Simulation summary

* ZnCsAs (space group P-6m2), neutral vacant zinc site, 36-atom cell: RS-DDH (remark: doubtful) theoretical widest gap in the density of states around EF 0.447 eV, total spin magnetic moment of the cell 2 μ_B
* BaSrSn2Se4 (space group P2/m), I substituting for Se (next to 1 Ba, 3 Sn and 2 Sr), 1 in 16: DFT-LDA (remark: doubtful: it includes the strain energy of another functional's geometry) substitution energy 0.62 eV
* InZn3Ag3 (space group P6_3/m), neutral zinc antisite on the silver site, 28-atom cell, from the pure elements: HSE (remark: doubtful: it includes the strain energy of another functional's geometry) E_f 0.20 eV
* VNbO5 (space group P2_1/m): r2SCAN+D3(BJ) (remark: doubtful) CBM effective mass 1.23 m0
* Ba2MgBi2 (space group Cmc21), (110) surface, 19.2 Å film: rev-vdW-DF2 VBM depth below vacuum 3.09 eV
* FeYB (space group P4/nmm), (100) facet, 7.0 Å film: HSE DOS near EF (about ±0.2 eV) 0.341 states/eV per atom, spin polarization near the Fermi level 22.98 %, largest local magnetic moment (spin contribution) 2.575 μ_B
* MnAu3, (100) film, about 8 Å thick, with Pd for the outermost Au: HSE theoretical band gap 0.00 eV
* IrGeP (space group Pmn2_1), (010) facet, 10.8 Å film: r²SCAN surface energy σ 2.22 J/m2
* Ni3Co8Rh5 (space group P3m1), platinum substitutional on cobalt (site 1 of 8), 12.5% Pt: GGA-PBEsol a-axis length 2.595 Å, length of lattice vector c 32.77 Å, mean distance between the dopant and its 12 nearest neighbours 2.617 Å, change in average atomic volume 2.847 %
* Bi2AsTe (space group R-3m), neutral As-on-Bi antisite, 32-atom cell: DFT-LDA DOS near EF (about ±0.4 eV) 0.502 states/eV per atom
* AlGaCo2Mn2Ti2 (space group P-4m2), neutral aluminum antisite on the cobalt site, 32-atom cell, from the pure elements: r2SCAN+rVV10 (remark: doubtful) E_f 0.58 eV
* YPd6Sb4 (space group P-6m2): r²SCAN a-axis length 7.708 Å, length of lattice vector c 4.157 Å
* Zn6HfSc5 (space group Cmmm), (010) facet, 14.0 Å film: mBEEF E_vac − EF 3.90 eV
* In3Ga2P4As (space group I-4m2), Te substituting for As, 1 in 5: HSE theoretical widest gap in the density of states around EF 1.309 eV, theoretical HOMO-LUMO gap 0.000 eV
* SnAgPd2 (space group Fm-3m): HSE12 theoretical band gap 0.00 eV
* pyrite-type PbO2, tin substitutional on lead, 1 in 16: vdW-DF-cx (remark: doubtful: it includes the strain energy of another functional's geometry) substitution energy -2.26 eV
* Al8C3N4 (space group R-3m), hydrogen substitutional on carbon (4-fold site), 1 in 9: GGA-PBEsol DOS near EF (about ±0.4 eV) 0.046 states/eV per atom
* Sn5Au2Sr5 (space group C2/m): r²SCAN DOS near EF (about ±0.4 eV) 0.496 states/eV per atom
* Ti7Nb3, (100) film, about 13 Å thick (on the ordered crystal's own axes), with Mn for the outermost Ti: GGA-PBEsol (remark: doubtful) largest local magnetic moment (spin contribution) 0.396 μ_B
* Mo2CaO4 (space group Cmcm), neutral oxygen self-interstitial, 42-atom cell: r²SCAN DOS near EF (about ±0.4 eV) 0.270 states/eV per atom
* Cu2Pt3Ba (space group P6/mmm), neutral vacant copper site, 36-atom cell: HISS DOS near EF (about ±0.4 eV) 0.232 states/eV per atom
* Ga4Mn2Sc (space group I4/mmm), (101) facet, 11.9 Å film: MACE-MPA-0 (machine-learned potential) surface energy σ 1.16 J/m2
* Pd (space group Fm-3m), (111) surface, 13.4 Å film: DFT-LDA (remark: doubtful: it includes the strain energy of another functional's geometry) surface energy σ 1.90 J/m2 [experiment: Pd (fcc, Fm-3m): mean surface energy 2.1 J/m²]
* chalcopyrite CuBSe2 (space group I-42d), silver substitutional on copper, 1 in 10: r2SCAN+rVV10 theoretical widest gap in the density of states around EF 1.684 eV, theoretical HOMO-LUMO gap 1.684 eV
* Al5BN3As3 (space group P3m1), Si substituting for As (site 3 of 3), 1 in 12: mBEEF DOS near EF (about ±0.4 eV) 0.088 states/eV per atom
* NiSe2V2O10 (space group P-1), neutral vacant oxygen site (site 5 of 5), 30-atom cell, from the pure elements: r²SCAN E_f 3.38 eV
* AlPd6La2 (space group P-3m1), (10-10) facet, 9.9 Å film: HSE DOS near EF (about ±0.2 eV) 0.356 states/eV per atom
* Ga4In2Te3S3, bismuth substitutional on tellurium (next to 3 Ga) in a sheet, 1 in 9: GGA-PBEsol theoretical widest gap in the density of states around EF 0.870 eV, theoretical HOMO-LUMO gap 0.000 eV
* Ga3AlGe2O10 (space group Cm): r²SCAN density ρ 5.330 g cm⁻³, mean nearest-neighbour (NN) spacing 1.863 Å, a-axis length 9.681 Å, b lattice parameter 3.641 Å, length of lattice vector c 9.570 Å, lattice parameter β (conventional cell) 90.58 deg
* Sc4AsBi3 (space group Cmmm), neutral vacant bismuth site (site 2 of 2), 32-atom cell, from the pure elements: PET-OMAD-S (machine-learned potential) E_f 2.69 eV
* BiAgBa (space group P-6m2), (11-20) facet, 9.7 Å film: r²SCAN VBM depth below vacuum 3.21 eV
* Cu3TeS3F (space group R3m), aluminum substitutional on tellurium, 1 in 4: GGA-PBEsol substitution energy -3.39 eV